Calculated properties

Crystal, Symmetry, Case, Method, Remark, Result
MoTe₂, #205, "(001) slab, slab thickness = 10.1 Å", PBE, "doubtful: the cells may differ in a second way, such as a distortion that only some of them made, so their differences needn't come from the stated change", DOS near EF (about ±0.2 eV) 0.560 states/eV per atom; spin polarization around the Fermi energy -15.69 %; largest local magnetic moment (spin contribution) 1.042 μB
NiAs-type VP, -, "(101̄0) slab, slab thickness = 8.0 Å", rVV10, doubtful: it includes the strain energy of another functional's geometry, surface energy σ 1.7 J/m^2
Sn₂HfGeN₄, #8, -, LDA, -, V/N 15 A^3/atom
TaW, #65, -, PBE, -, a-axis lattice constant 3.241 Å; b 4.628 Å; unit-cell edge length c 4.544 Å; calculated density 17.77 g cm⁻³; mean nearest-neighbour distance 2.791 Å; smallest interatomic separation 2.791 Å
ordered In₀.₅Ga₀.₅S₀.₅Se₀.₅, -, "Pb-for-In substitution (Pb_In) in a sheet, substituted fraction x = 1/9", MACE-MPA-0 (machine-learned potential), -, ΔE_sub 1.1 eV
MoSiC2, P63mc, -, PBEsol, -, lowest zone-centre optic mode frequency (negative when imaginary) 75.73 cm-1
TiCuSb, #194, "Hf-for-Ti substitution (Hf_Ti), substituted fraction x = 1/12", PBE, -, "a-axis lattice constant 4.534 Å; unit-cell edge length c 5.807 Å; doped-site bond distance d_avg, averaged over the 14 nearest neighbours 3.003 Å; per-atom volume change ΔV/V0 0.845 %"
tetragonal GeO₂, -, "(100) slab, slab thickness = 11.2 Å", LAK, -, VBM depth below vacuum 8.9 eV
Ga₂AlAs₃, #44, "(100) slab, slab thickness = 4.0 Å", PBE, doubtful: it includes the strain energy of another functional's geometry, surface energy σ 0.5 J/m^2
cubic diamond (C), -, "(111) slab, H-passivated thin film, t = 10.3 Å", AM05, doubtful: it includes the strain energy of another functional's geometry, excess energy per unit surface area vs. the bulk and free H₂ molecules -0.772 J/m^2
B2 ScAg, #221, "Au-for-Ag substitution (Au_Ag), substituted fraction x = 1/16", r2SCAN, -, "a-axis lattice constant 3.416 Å; doped-site bond distance d_avg, averaged over the 8 nearest neighbours 2.927 Å; per-atom volume change ΔV/V0 -0.200 %"
TiOBr, #59, "two-dimensional (2D) nanosheet, 1-layer-thick film", PBE+D3(BJ), -, mean nearest-neighbour distance 2.181 Å; thickness between the outermost atoms 5.270 Å; a-axis lattice constant 3.338 Å; b 3.975 Å
K₄CdAs₂, #166, "Ba-for-K substitution (Ba_K) (10-fold site), substituted fraction x = 1/16", LAK, doubtful: it includes the strain energy of another functional's geometry, ΔE_sub -0.3 eV
TiNbSi₄, #38, "(010) slab, slab thickness = 7.0 Å", PBEsol, -, surface energy σ 2.1 J/m^2
Sr2ZnN2, I4/mmm, "Sc substituting for Sr, 1 in 10", PBE, doubtful: it includes the strain energy of another functional's geometry, ΔE_sub -0.6 eV
CoPdNiSi6, Imm2, -, PBEsol, -, DOS near EF (about ±0.2 eV) 0.171 states/eV per atom